According to DFT (LDA), ScInW2N6 [Pm] (-2% biaxial strain in the (100) plane) has an energy difference ΔE with respect to the unstrained lattice of 7.612 meV atom⁻¹ and an average in-plane stress (tensile positive) of -4.222 GPa.
According to PET-MAD-S 1.6 (machine-learned potential), Fr6H2BrCl3 [Cm, no. 8] (+3% biaxial (100) strain at constant perpendicular cell length) has an energy difference ΔE with respect to the unstrained lattice of 5.107 meV atom⁻¹ and an average in-plane stress (tensile positive) of 0.591 GPa.
According to MACE-MPA-0 (machine-learned potential), delafossite PdCoO2 (+0.75% uniaxial deformation along [1-100]) has an energy difference ΔE with respect to the unstrained lattice of 0.246 meV atom⁻¹ and a uniaxial tensile stress (negative in compression) of 0.951 GPa.
At the MACE-MPA-0 (machine-learned potential) level, PtIr2Cu3 [P-6m2, no. 187] (+2.25% biaxial (0001) strain at constant perpendicular cell length) shows an energy difference ΔE with respect to the unstrained lattice of 22.25 meV atom⁻¹ and an average in-plane stress (tensile positive) of 10.87 GPa.
At the DFT-PBEsol level, rock-salt burnt lime [Fm-3m, no. 225] ((110)-plane biaxial strain: +2%) shows an energy difference ΔE with respect to the unstrained lattice of 7.678 meV atom⁻¹ and an average in-plane stress (tensile positive) of 4.663 GPa.
According to DFT-r2SCAN, RbLiSnCl6 [P312, no. 149] ((0001)-plane biaxial strain: -0.8%) has an energy difference ΔE with respect to the unstrained lattice of 0.337 meV atom⁻¹ and an average in-plane stress (tensile positive) of -0.231 GPa.
According to SevenNet-l3i5 (machine-learned potential), Co2NbSi2 [I4/mmm, no. 139] (+2.4% biaxial (100) strain at constant perpendicular cell length) has an energy difference ΔE with respect to the unstrained lattice of 21.70 meV atom⁻¹ and an average in-plane stress (tensile positive) of 10.75 GPa.
At the DFT-r2SCAN level, MgHgZn2S4 [R3m] (+2.4% biaxial strain in the (0001) plane, other dimensions held) shows an energy difference ΔE with respect to the unstrained lattice of 11.24 meV atom⁻¹ and an average in-plane stress (tensile positive) of 3.266 GPa.
At the PET-OMat-S (machine-learned potential) level, GaBNP [P3m1] (-3.6% biaxial strain in the (0001) plane) shows an energy difference ΔE with respect to the unstrained lattice of 39.78 meV atom⁻¹ and an average in-plane stress (tensile positive) of -15.33 GPa.
According to optB88-vdW, Pt5Au [P4/mmm, no. 123] ((001)-plane biaxial strain: +2.4%) (remark: doubtful) has an energy difference ΔE with respect to the unstrained lattice of 7.014 meV atom⁻¹.
At the SevenNet-l3i5 (machine-learned potential) level, Sr2CN2F2 [P-3m1, no. 164] (+0.5% uniaxial deformation along [1-100]) shows an energy difference ΔE with respect to the unstrained lattice of 0.088 meV atom⁻¹ and a uniaxial tensile stress (negative in compression) of 0.326 GPa.
According to DFT-r2SCAN, InGaSSe2 [Cc, no. 9] ((010)-plane biaxial strain: -1.5%) has an energy difference ΔE with respect to the unstrained lattice of 2.662 meV atom⁻¹ and an average in-plane stress (tensile positive) of -1.094 GPa.
At the DFT-PBEsol level, MgCd3Zn2Se6 [P3m1, no. 156] (+2.4% biaxial (11-20) strain at constant perpendicular cell length) shows an energy difference ΔE with respect to the unstrained lattice of 10.97 meV atom⁻¹ and an average in-plane stress (tensile positive) of 2.698 GPa.
According to PET-OMAD-S (machine-learned potential), ordered MgS0.25Te0.75 [Cm, no. 8] ((001)-plane biaxial strain: -2%) has an energy difference ΔE with respect to the unstrained lattice of 3.445 meV atom⁻¹ and an average in-plane stress (tensile positive) of -0.928 GPa.
At the MEAM (force field) level, L12 Fe3Pt ((111)-plane biaxial strain: -3%) shows an energy difference ΔE with respect to the unstrained lattice of 28.47 meV atom⁻¹ and an average in-plane stress (tensile positive) of -12.97 GPa.
According to DFT-r2SCAN, LaCuO2 [P6_3/mmc, no. 194] ((0001)-plane biaxial strain: +1%) has an energy difference ΔE with respect to the unstrained lattice of 1.760 meV atom⁻¹ and an average in-plane stress (tensile positive) of 1.688 GPa.
At the DFT-r2SCAN level, ordered Sc0.5Al0.5N [P-4m2, no. 115] ((110)-plane biaxial strain: +2%) shows an energy difference ΔE with respect to the unstrained lattice of 4.704 meV atom⁻¹ and an average in-plane stress (tensile positive) of 2.989 GPa.
According to DFT-PBEsol, Sn2O3 [P21/c] (-0.75% biaxial strain in the (001) plane) has an energy difference ΔE with respect to the unstrained lattice of 0.993 meV atom⁻¹ and an average in-plane stress (tensile positive) of -1.526 GPa.
At the DFT-r2SCAN level, zinc-blende beryllium monoxide (+3% biaxial (001) strain at constant perpendicular cell length) shows an energy difference ΔE with respect to the unstrained lattice of 17.69 meV atom⁻¹ and an average in-plane stress (tensile positive) of 13.55 GPa.
At the CHGNet 0.3.0 (machine-learned potential) level, Ca2Co4B4ON [Cmmm] (-2.4% uniaxial strain along [100]) shows an energy difference ΔE with respect to the unstrained lattice of 2.527 meV atom⁻¹ and a uniaxial tensile stress (negative in compression) of -3.107 GPa.
According to DFT-r2SCAN, Mg2CdZn3O6 [P3m1, no. 156] ((10-10)-plane biaxial strain: -0.8%) has an energy difference ΔE with respect to the unstrained lattice of 1.292 meV atom⁻¹ and an average in-plane stress (tensile positive) of -2.591 GPa.
At the DFT-r2SCAN level, Cs3TlF4 [R3m, no. 160] ((0001)-plane biaxial strain: +1%) shows an energy difference ΔE with respect to the unstrained lattice of 0.515 meV atom⁻¹ and an average in-plane stress (tensile positive) of 0.310 GPa.
According to PET-MAD-S 1.6 (machine-learned potential), Al3AsSb2 [P3m1, no. 156] ((0001)-plane biaxial strain: -0.8%) has an energy difference ΔE with respect to the unstrained lattice of 1.315 meV atom⁻¹ and an average in-plane stress (tensile positive) of -0.976 GPa.
According to SevenNet-l3i5 (machine-learned potential), Hf2GeN [P6_3/mmc, no. 194] ((0001)-plane biaxial strain: +1.2%) has an energy difference ΔE with respect to the unstrained lattice of 2.908 meV atom⁻¹ and an average in-plane stress (tensile positive) of 2.536 GPa.
According to PET-MAD-S 1.6 (machine-learned potential), In3GaTeS3 [Pm, no. 6] ((001)-plane biaxial strain: +1%) has an energy difference ΔE with respect to the unstrained lattice of 0.776 meV atom⁻¹ and an average in-plane stress (tensile positive) of 0.461 GPa.
According to DFT-r2SCAN, titanium(IV) oxide(B) [C2/m, no. 12] ([001], [010] shear strain component = +0.75%) has an energy difference ΔE with respect to the unstrained lattice of 0.133 meV atom⁻¹ and a shear stress of 0.477 GPa.
According to BLYP, chalcopyrite MgSiP2 [I-42d] (+2% uniaxial strain along [110], other dimensions held) has an energy difference ΔE with respect to the unstrained lattice of 3.207 meV atom⁻¹ and a uniaxial tensile stress (negative in compression) of 2.333 GPa.
According to DFT-r2SCAN, Sr2TaNbF14 [Pm] (-0.75% biaxial strain in the (001) plane) has an energy difference ΔE with respect to the unstrained lattice of 0.497 meV atom⁻¹ and an average in-plane stress (tensile positive) of -0.801 GPa.
According to SevenNet-0 (machine-learned potential), CaPbHf2O6 [Imm2, no. 44] ((100)-plane biaxial strain: +1%) has an energy difference ΔE with respect to the unstrained lattice of 2.555 meV atom⁻¹ and an average in-plane stress (tensile positive) of 2.967 GPa.
At the WC level, SrCaGe2Se4 [P2/m] (+2.4% biaxial strain in the (001) plane) shows an energy difference ΔE with respect to the unstrained lattice of 7.182 meV atom⁻¹ and an average in-plane stress (tensile positive) of 1.846 GPa.
According to DFT-r2SCAN, SrMoF6 [I4/m, no. 87] (+2% uniaxial deformation along [110]) (remark: doubtful: the cells may differ in a second way, such as a distortion that only some of them made, so their differences needn't come from the stated change) has an energy difference ΔE with respect to the unstrained lattice of -15.18 meV atom⁻¹.
According to optB88-vdW, w-aluminium nitride ([0001], [11-20] shear strain component = +2.25%) has an energy difference ΔE with respect to the unstrained lattice of 1.947 meV atom⁻¹ and a shear stress of 2.636 GPa.